DFT results

PBEsol ΔSCF on r²SCAN+rVV10 geometries run on clean (001)-oriented monoclinic HfO2 surface, C atom (bonded to 3 H and Si; one of 3 alike) of intact adsorbed SiHMe3, adsorbate coverage of 0.95 per nm² (remark: its lab check passed, but had no case like this; the surface is metastable, as it has a lower form; at best metastable, as a reacted form is lower) finished: E_B(C 1s) (adsorbate-free surface E_vac = 0, calibrated to one experimental line) = 289.92 eV
HSE06 ΔSCF on r²SCAN+rVV10 geometries run on (101) face of alpha-cristobalite SiO2 carrying 4.9 hydroxyls per square nanometre as single silanols, C atom (in a molecule with no bond to the surface; bonded to 2 H and 2 C; one of 2 alike) of intact adsorbed (1,3-cyclohexadiene)(methylcyclopentadienyl)iridium, adsorbate coverage of 0.61 per nm² (remark: its lab check passed, but had no case like this) finished: E_B(C 1s) (adsorbate-free surface E_vac = 0, calibrated to one experimental line) = 289.99 eV
HSE06 ΔSCF on r²SCAN+rVV10 geometries run on hydroxylated α-Al2O3(0001) surface with 15.3 bridging OH groups per nm², C atom (in C4H10AlO3; bonded to 2 H, O and C) of the adsorbed product of the step O-AlEt2* + O3 → O-AlEt(CH2CH2-OOOH)* (earlier: AlEt3 monomer binds at O-H and loses Et as C2H6), adsorbate coverage of 0.73 per nm² (remark: its lab check passed, but had no case like this; the product may have lower forms) finished: E_B(C 1s) (adsorbate-free surface E_vac = 0, calibrated to one experimental line) = 290.48 eV